We ran vdW-DF2 on the (001) surface of BaAg4As2 in P42/mnm (10.7 Å film) and found that its N(E) within ~0.2 eV of E$_{F}$ is 0.217 states/eV per atom.
We ran r2SCAN on Pt-site Be (BePt) in PtCoO$_{2}$ delafossite (1 in every 7 substituted) and found that its N(E) within ~0.4 eV of E$_{F}$ is 0.105 states/eV per atom.
We ran r2SCAN on a neutral Ta vacancy (14-fold site) in Ta4Cr3 in P6/mmm (28-atom cell, Cr-rich) and found that its formation energy is 3.58 eV.
When SnSi$_{5}$C$_{2}$Ge$_{4}$ in #1 is calculated with PBEsol (remark: doubtful: it relaxed to a cell whose proportions differ from the given one's by over 8%), the N(E) within ~0.4 eV of E$_{F}$ is 0.226 states/eV per atom.